Simulation summary

| Compound | Space group | Theory | Remark | Conduction-band effective mass [mₑ] |
|---|---|---|---|---|
| monoclinic N$_2$OSiTi | Cc | r²SCAN | doubtful | 6.12 |
| LaInS3 | P3m1 | GGA-PBE | - | 0.29 |